- bare α-Al2O3(0001), recoil ejection of Al from the surface, kick 25° from the outward normal at a random open azimuth to the Al atom, which has 3 Al-O bonds to the surface and is outermost, 1.37 nm² cell at 0 K, one trajectory after a recoil of 18.42 eV: r2SCAN molecular dynamics surface-normal KE of Al (t = 5.58 fs) 14.01 eV, surface-normal KE of Al (t = 10.81 fs) 11.11 eV, surface-normal KE of Al (t = 16.75 fs) 8.08 eV, surface-normal KE of Al (t = 23.59 fs) 5.98 eV, surface-normal KE of Al (t = 31.2 fs) 4.59 eV, surface-normal KE of Al (t = 41.18 fs) 3.27 eV
- Al(111) without adsorbates, recoil ejection of Al from the surface, kick 50° from the outward normal at a random open azimuth to the Al atom, which has 9 Al-Al bonds to the surface and is outermost, 0.83 nm² cell at 0 K, one trajectory after a recoil of 6.658 eV: r2SCAN molecular dynamics surface-normal KE of Al (t = 81.51 fs) 1.44 eV, surface-normal KE of Al (t = 98.33 fs) 0.98 eV, surface-normal KE of Al (t = 119.93 fs) 0.66 eV, surface-normal KE of Al (t = 143.37 fs) 0.51 eV